Calculated properties

Crystal	Symmetry	System	Method	Remark	ΔE_sub [eV]
wurtzite InAs	P63mc	Se substituting for In, 1 in 18	LDA	doubtful: it includes the strain energy of another functional's geometry	2.36
Mg₄CuIn	C2/c	Sn at the Mg position (13-fold site), 1 in 16	HSE06	-	0.18
L12 TaIr₃	-	Sc at the Ta position, 1 in 8	HSE06	doubtful: it includes the strain energy of another functional's geometry	-0.07
kagome metal KV₃Sb₅	-	As at the Sb position (3-fold site), 1 in 15	TM	doubtful: it includes the strain energy of another functional's geometry	-0.30